{"compound": "PtF6 adsorbed on Si-terminated PtSi(011) (axes b < a < c) precovered with 3.8 N(CH3)2 per nm²", "system": "surface cell area 1.58 nm²", "method": "rev-vdW-DF2", "remark": "includes a transfer of charge that depends on the cell, and is probably overstated; an adsorbed state may be short-lived; only a state on top of the layer, and a chemisorbed one may have been missed", "longest Pt–F bond in the adsorbed species [Å]": 1.97}